Simulation summary

* cubic Cu3N, Sn substituting for Cu, site fraction 1/24: GAM theoretical energy separation between the highest filled and lowest empty states 0.000 eV
* FeYGe(100) surface (I4/mmm, tetragonal), film 4.0 angstroms in thickness: DFT-PBEsol work function φ 3.50 eV
* FePdNi6 (P-6m2), neutral Ni vacancy (site 2 of 2), 24-atom cell, from the pure elements: DFT-HSE06 (remark: doubtful: it includes the strain energy of another functional's geometry) energy of formation 0.30 eV
* Heusler MnCo2Si (Fm-3m): DFT (LDA) electronic density of states near the Fermi level (within about 0.4 eV) 0.507 states/eV per atom, spin polarization around the Fermi energy 22.40 %, highest spin moment of any atom 2.803 μ_B [expt.: ordered moment = 3.6 μB (L21, for Mn)]
* SnGa2Y5 (Fmmm, orthorhombic): r2SCAN+D3(BJ)+SOC electronic density of states near the Fermi level (within about 0.4 eV) 0.888 states/eV per atom
* NiIrCr(010) surface (P21/m, monoclinic), film 6.2 angstroms in thickness: DFT-HSE06 electronic density of states near the Fermi level (within about 0.2 eV) 0.591 states/eV per atom
* InZn2AuLa (I-4m2, tetragonal), Mg substituting for In, site fraction 1/5: BEEF-vdW (remark: doubtful: it includes the strain energy of another functional's geometry) energy of substitution 0.06 eV
* W3IrZrHf (R3m, rhombohedral): DFT-r2SCAN electronic density of states near the Fermi level (within about 0.4 eV) 0.733 states/eV per atom, VRH shear modulus G 85.92 GPa, E_Hill 230.0 GPa, Poisson's ratio (Hill) 0.339, aggregate compressional wave velocity VP 4.733 km s⁻¹, shear sound speed (polycrystalline) 2.338 km s⁻¹
* InAuY(10-10) surface (P-62m, hexagonal), film 13.2 angstroms in thickness: MVS theoretical band-gap energy 0.00 eV
* ZnYMgCa(110) surface (F-43m, cubic), film 7.8 angstroms in thickness: r2SCAN+SOC electronic density of states near the Fermi level (within about 0.2 eV) 1.036 states/eV per atom
* chalcopyrite MgSiAs2, Pb substituting for Mg, site fraction 1/10: DFT-HSE06 a-axis length 5.992 angstrom, c-axis lattice parameter 10.60 angstrom, average bond length at the dopant site (4 nearest neighbors) 2.890 angstrom, volume change per atom 1.607 %
* bcc Au, Ni at a substitutional site, 1.85% Ni doping: DFT-r2SCAN a-axis length 3.271 angstrom, average bond length at the dopant site (8 nearest neighbors) 2.701 angstrom, volume change per atom -0.336 %
* Ca2HgBr6 (C2/m), sheet, 1 layer: TASK ionization potential 7.67 eV
* ordered Ge0.5Si5.5C (Cm, monoclinic), neutral Si on the C site (site 2 of 2), simulation box of 28 atoms: HISS electronic density of states near the Fermi level (within about 0.4 eV) 0.007 states/eV per atom
* ZnMgAlSbO6 (R3, rhombohedral): DFT-PBEsol effective mass of electrons 0.30 mₑ
* Pu4SO3F4 (I-42m, tetragonal): DFT-PBEsol highest zone-center phonon frequency of the computed cell 442.0 1/cm
* In4SnTe5 (I4/mmm), (110) surface, 12.4 Å film: HSE12s work function φ 4.41 eV
* α-ZrBaP2O8, neutral O self-interstitial, simulation box of 36 atoms: DFT-HSE06 maximum change in position of a host atom 1.089 angstrom
* Nb3S4 (P-3m1), sheet, 1 layer: HSE06+D3(BJ) work function φ 5.81 eV
* CrRu5 (P-62m): revTPSS electronic density of states near the Fermi level (within about 0.4 eV) 0.931 states/eV per atom
* Pd3RuSc4(110) surface (P4/mmm, tetragonal), film 6.8 angstroms in thickness: DFT-PBEsol electronic density of states near the Fermi level (within about 0.2 eV) 0.760 states/eV per atom
* delafossite PdCoO2 (R-3m), Au substituting for Co, 1 in 7: optB88-vdW electronic density of states near the Fermi level (within about 0.4 eV) 0.468 states/eV per atom
* NiCo3(10-10) surface (P63/mmc, hexagonal), film 8.5 angstroms in thickness: DFT-HSE06 (remark: doubtful: it includes the strain energy of another functional's geometry) surface energy per unit area 1.70 J m-2
* Ni2PdGe2 (Pm, monoclinic): PET-OMat-S (machine-learned potential) mean atomic volume 13.8 Å3/atom